Simulation summary

Within rev-vdW-DF2, *Si2H6 → *SiH3SiH2 + *H on Mo(321) predosed with silicon to 5.4 atoms nm⁻² (1.11 nm² cell) (remark: not checked against measurements; an adsorbate has partly split; it may split as it lands; a bond is so stretched that an adsorbate may be little more than its pieces) is found to have a Δ_rE for separately adsorbed species of -0.71 eV.

the reaction Rh(acac)(cod)* → Rh(CH3C(O)CHC(CH2)O)(cod)* + H* on Rh(211) (acac: acetylacetonate, cod: 1,5-cyclooctadiene) was studied in rev-vdW-DF2 (remark: this method puts whole depositions too far uphill), where its Δ_rE for separately adsorbed species equals -0.52 eV.